First-principles data

Crystal & Symmetry & System & Method & Remark & Formation energy E$_{f}$ [eV] \\
\hline
AlNi$_{2}$Nb & P6$_{3}$/mmc & neutral aluminum-site vacancy, relative to the pure elements, supercell of 32 atoms & MS0 & doubtful: it includes the strain energy of another functional's geometry & 3.58 \\
Nb$_{4}$Ta$_{2}$Si$_{5}$ & C2/c & neutral silicon-site vacancy (next to 5 Nb, 3 Si and 2 Ta), relative to the pure elements, supercell of 44 atoms & r2SCAN & - & 2.26 \\